Computed values

## TiC (Fm-3m), vacancy-mediated ruthenium diffusion, substitutional on the C site, paired with a C vacancy, chemical potentials limited by the elemental phases or spontaneous vacancy formation, competing compounds neglected
PBEsol on r²SCAN geometries results
remark: the same calculation in r2SCAN missed its lab check; diffusion in real samples may be far faster
Q with thermal equilibrium vacancies (Ti-rich limit): 1.85 eV
Q with thermal equilibrium vacancies (C-rich limit): 2.52 eV

## Heusler ScCu2Ga (Fm-3m)
r²SCAN + Boltzmann transport with electron-phonon scattering results
remark: this method missed its lab check on Hall coefficients for a constant mean free path; may not be converged
normal Hall coefficient at 295 K (low field, negative for n-type conduction): 0.227 ×10⁻¹⁰ m³/C
Hall mobility limited by electron-phonon scattering at T = 295 K: 1.3 cm²/(V s)

## NiAl (Pm-3m), under a constant hydrostatic pressure of 4 GPa, in tension along [100], other stresses relaxed, stress and strain counted from the hydrostatic state
DFT (r2SCAN) results
transverse strain perpendicular to the loading direction and to [010] at 15% tensile strain: -5.6 %
transverse strain perpendicular to the loading direction and to [010] at 17.5% tensile strain: -6.4 %
transverse strain perpendicular to the loading direction and to [010] at 20% tensile strain: -7.2 %
transverse strain perpendicular to the loading direction and to [010] at 22.5% tensile strain: -8.0 %
transverse strain perpendicular to the loading direction and to [010] at 25% tensile strain: -8.6 %
transverse strain perpendicular to the loading direction and to [010] at 27.5% tensile strain: -9.2 %

## surface dissociation step SiHI* + * → SiH* + I* on Ni/Si-terminated NiSi(111)
harmonic transition-state theory on optB88-vdW//rev-vdW-DF2 results
remark: the same calculation in rev-vdW-DF2 missed its lab check on barriers
log10 of the forward rate constant in s⁻¹ at 200 °C: 8.6
log10 of the forward rate constant in s⁻¹ at 300 °C: 9.3
log10 of the forward rate constant in s⁻¹ at 400 °C: 9.8
log10 of the reverse rate constant in s⁻¹ at 300 °C, per site at unit coverages: 2.2

## HfSiO4 (I41/amd), N on O's site next to interstitial H, charge +1, spin 1/2, about C1 symmetry, nucleus: O with 1 Si at 1.63 Å and 2 Hf at 2.14 to 2.30 Å, 2.5 Å from the atom with the most spin
hybrid DFT (HSE06) results
remark: this charge is never the stable one
smallest-magnitude principal value of the ¹⁷O hyperfine tensor: -6.09 MHz
intermediate-magnitude principal value of the ¹⁷O hyperfine tensor: -6.61 MHz
largest-magnitude principal value of the ¹⁷O hyperfine tensor: -51.5 MHz
core correction A_1c to the ¹⁷O Fermi-contact hyperfine coupling: 12.4 MHz

## gas-phase dissociative electron attachment e⁻ + GaMe3(PH3) → GaMe2(PH3)⁻ + CH3
B2GP-PLYP-D3(BJ)//ωB97X-D3(BJ) results
remark: not checked against measurements
thermochemical threshold E_th(0 K): 2.46 eV

## a-InGaZnO4 (low density, 5.24 g/cc), In atom (neighbours O at 2.05, 2.10, 2.11, 2.13 and 2.14 Å; nearest metal In at 3.19 Å; 3.24 Å from the defect) at interstitial H (charge 0; as H on metal; nearest metals Zn at 1.8 Å, Ga at 3.1 Å, Zn at 3.2 Å, In at 3.2 Å and In at 3.3 Å)
HSE06 on r²SCAN geometries results
remark: a learned potential made the glass; this method's Ga and In couplings were 30 to 70% too small in two measured radicals; the isotropic part lacks core polarization; this form is never the stable one in HSE06
A_iso(¹¹⁵In): -30.3 MHz
¹¹⁵In A-tensor principal value (smallest by absolute value): -28.6 MHz
principal ¹¹⁵In hyperfine coupling constant of intermediate magnitude: -29.9 MHz
¹¹⁵In HFCC (largest-magnitude principal component): -32.2 MHz

## β-Si3N4(0001) with 6.0 OH and 6.0 NH per nm², carrying the product of O-H* + MoO2(acac)2 → O-MoO2(acac)* + Hacac, H2 adsorbed, 1.50 nm² supercell
r²SCAN+rVV10 results
remark: the slab has a lower form
adsorption-induced change in cell dipole moment, positive with the positive end outward: 0.08 e Å
shift in the adsorption energy due to zero-point vibrations: 0.04 eV
ΔS_ads^harm at 250 °C, 1 bar: -61 J/(mol K)